H-terminated Si(100)-(2×1) with one H per dimer atom, reaction Si-H* + Sb(NMe2)3 → Si-Sb(NMe2)2* + HNMe2 (ligand exchange on a hydrogen-ended surface), 1.18 nm² supercell by r²SCAN+rVV10 → R(H-N) in the transition-state geometry, new bond 1.39 angstrom, R(Sb-Si) in the transition-state geometry, new bond 3.84 angstrom, TS bond length of the Si–H bond that is cleaved 1.77 angstrom, TS bond length of the Sb–N bond that is cleaved 2.16 angstrom, lower limit of the transition-state imaginary frequency 1009 cm-1